Simulation summary

When Ge on C's site in Ti3SiC2 (P63/mmc) is calculated with r2SCAN meta-GGA, the Bader charge on Ge is -1.22 e, the magnetic moment on the Ge atom is 0 μ_B, the relaxation volume is 14.6 Å³ and the d_min(Ge-Ti) is 2.31 Å.